First-principles data

O vacancy near the interface of monoclinic ZrO2(001) on amorphous SiO2, 0.6 Å into the amorphous SiO2 from interface 1, at a site bonded to 1 Si + 1 Zr, Fermi level at the VBM of monoclinic ZrO2, against O2 molecules by r2SCAN meta-GGA (remark: one site in one model; not checked against measurements) → E_f (q = +2) -1.52 eV, E_f (q = +1) 2.20 eV, E_f (q = 0) 5.38 eV, E_f (q = -1) 9.64 eV